Calculated properties

r2SCAN + SOC predicts that MgCr2O2(PO4)2 in P1 has a magnetocrystalline anisotropy constant of 0.018 MJ/m³ and a MCA energy of 0.0093 meV per magnetic atom.

HSE06 + SOC predicts that holes in Sr3Ga2P4 in Pnnm has a thermoelectric power at room temperature and a carrier density of 1e+21 cm⁻³ of 25 uV/K.

r2SCAN predicts that SrMg4Ir in Pmma has a magnitude of the Ir quadrupole coupling constant of 179 MHz and a highest Ir NQR frequency of 91.6 MHz.

r2SCAN gives BaAg2F8 in I-4 an rms thermal displacement of Ag atoms parallel to c at 298 K of 0.142 Å, an Ag RMS displacement ⊥ c at 298 K of 0.146 Å, an rms thermal displacement of Ba atoms parallel to c at 298 K of 0.144 Å, a Ba RMS displacement ⊥ c at 298 K of 0.134 Å, an rms thermal displacement of F atoms parallel to c at 298 K of 0.201 Å and a F RMS displacement ⊥ c at 298 K of 0.182 Å.

r2SCAN + SOC predicts that Hf5Co4Pt in P4/mmm has a magnetocrystalline anisotropy constant of 0.42 MJ/m³ and a MCA energy of 0.11 meV per magnetic atom.

r2SCAN predicts that SrIrO3 in R-3c has a magnitude of the Ir spin magnetic moment with spin-orbit coupling of 0.27 Bohr magnetons.

r2SCAN predicts that Cu2CdSiSe2S2 in C2 has a root-mean-square displacement of Cu along one axis at 298 K of 0.132 Å, a root-mean-square displacement of Cd along one axis at 298 K of 0.125 Å, a root-mean-square displacement of Si along one axis at 298 K of 0.087 Å, a root-mean-square displacement of Se along one axis at 298 K of 0.098 Å and a root-mean-square displacement of S along one axis at 298 K of 0.098 Å.

r2SCAN+U gives Ca(VO)2(PO4)2 in Fdd2 a square root of the a-axis mean-square displacement of Ca at 298 K of 0.084 Å, a b-axis RMS displacement of Ca at 298 K of 0.120 Å, an rms thermal displacement of Ca atoms parallel to c at 298 K of 0.084 Å, a square root of the a-axis mean-square displacement of V at 298 K of 0.063 Å, a b-axis RMS displacement of V at 298 K of 0.065 Å and an rms thermal displacement of V atoms parallel to c at 298 K of 0.062 Å.